Computed values

Calculations on N trapped at a vacancy of Rh in RhAl in Pm-3m with r2SCAN+rVV10 on rescaled r2SCAN geometries (remark: not checked against measurements) yield a log10 of the vacancies per host atom needed to trap half of the N (100 °C) of -33.4, a log10 of the vacancies per host atom needed to trap half of the N (400 °C) of -18.6 and a log10 of the vacancies per host atom needed to trap half of the N (800 °C) of -11.7. Calculations on a gain peak (mostly the O-H stretch of hydrogen-bonded OH bonded to two Hf) in the infrared difference spectrum (after less before, reacting groups only, field normal to the surface, 20 cm-1 line width) of the step O-H* + HfCl4 → O-HfCl3* + HCl on hydroxylated monoclinic HfO2(-111) with terminal and bridging OH densities of 2.3 and 2.3 nm⁻² respectively (1.3 nm² cell) with r2SCAN+rVV10 (remark: such values missed their lab check in r2SCAN+rVV10; the product may have lower forms) yield a harmonic wavenumber of 3057 cm-1. Calculations on the surface reaction NH3(a) → NH2(a) + H(a) on the N termination of ε-TaN(10-11) with harmonic transition-state theory on RPBE//rev-vdW-DF2 yield a log10 of the forward rate constant in s⁻¹ (200 °C) of 3.7, a log10 of the forward rate constant in s⁻¹ (300 °C) of 5.2, a log10 of the forward rate constant in s⁻¹ (400 °C) of 6.2, a log10 of the backward rate constant in s⁻¹ (300 °C, per site at unit coverages) of -4.0 and a log10 of the reaction probability per collision from the gas (300 °C) of -0.7. With r²SCAN, we obtain for TaAl3 in I4/mmm (D022 structure, in tension along [001], other stresses relaxed) a distance between the Ta-Al neighbours that the load stretches most (at 0% tensile strain) of 2.861 Å, a distance between the Ta-Al neighbours that the load stretches most (at 1% tensile strain) of 2.875 Å, a distance between the Ta-Al neighbours that the load stretches most (at 2.5% tensile strain) of 2.896 Å, a distance between the Ta-Al neighbours that the load stretches most (at 5% tensile strain) of 2.932 Å, a distance between the Ta-Al neighbours that the load stretches most (at 7.5% tensile strain) of 2.970 Å and a distance between the Ta-Al neighbours that the load stretches most (at 10% tensile strain) of 3.009 Å. Calculations on Si substituting for Mo at the coincidence interface of tetragonal MoSi2(110) with Ti(0001) (substituting on the most compressed Mo site, one antisite atom per 0.71 nm², matched at 4:9 surface cells, rotated by 0.1°, Ti strained by 2.8% and 2.5%) with r²SCAN (remark: not checked against measurements; an idealized interface, with no sites tried inside the Ti) yield a segregation energy from a substitutional site in bulk MoSi2 (negative if bound) of -1.41 eV. Calculations on F⁻-mediated hydrolysis of the Si–O linkage in the SiO2 model compound Si(OSiH3)F2-OSiH3 under aqueous conditions (3 further explicit waters, etchant at 1 mol/L, associative path) with PBE0-D3(BJ)/SMD//B3LYP-D4 (remark: this method missed its lab check) yield a Gibbs energy barrier at 25 °C (largest rise from the reactants or any minimum reached first) of 48.2 kJ/mol and a log10 of the Eyring rate per bond in s⁻¹ (25 °C, 1 mol/L of etchant) of 4.4. With PBEsol on rescaled r2SCAN geometries, we obtain for an isolated [110] wire in vacuum, 0.44 nm in diameter, of RhSi in P213, #198 (8 atoms per repeat, as Rh4Si4) (remark: not checked against measurements; partly reconstructed from the ideal cut) an excess energy over the bulk crystal (0 K) of 1.615 eV/atom and an excess energy per nominal surface area (0 K) of 2.25 J/m². With r²SCAN, we obtain for a Ga atom (bonded to 5 O; to 4 O without the defect; 3.14 Å from the defect) at an O vacancy holding one H (charge -1; as H on metal; the missing O was bonded to 2 Ga and 1 Zn; nearest metals In at 1.8 Å, Zn at 2.1 Å, Ga at 2.7 Å, In at 3.0 Å and Ga at 3.1 Å) in amorphous oxide with a metal composition of In:Ga:Zn = 1:1:2 (remark: not checked against measurements; a learned potential made the glass; it may ionize in a larger cell; metals trap two of the electrons, and in HSE06 such forms are almost never as stable as charge +1; without the cell's charged background, about 0.2 eV higher per unit of positive charge; with the core hole its sign may differ) an initial-state Ga 1s binding-energy shift (relative to its element's mean in the defect-free film) of -0.32 eV and an initial-state Ga 1s binding-energy shift (relative to the same atom without the defect) of -0.61 eV.